Calculated properties

Crystal, Space group, Functional, Result
SrSm intermetallic, R-3m, PBE, DOS near E_F (about ±0.2 eV) 4.500 states/eV per atom; mean Fermi velocity ⟨v_F⟩ 0.873 10⁵ m/s; spin polarisation near the Fermi level 80.01 %; maximum spin magnetic moment on a single atom 5.685 μB
SrTiNi2Zn intermetallic, Amm2, PBEsol, DOS near E_F (about ±0.2 eV) 0.823 states/eV per atom
rock salt zirconium carbide, -, RPBE, DOS near E_F (about ±0.2 eV) 0.154 states/eV per atom; mean Fermi velocity ⟨v_F⟩ 5.651 10⁵ m/s
NiTa2 intermetallic, Fm-3m, PBEsol, DOS near E_F (about ±0.2 eV) 1.172 states/eV per atom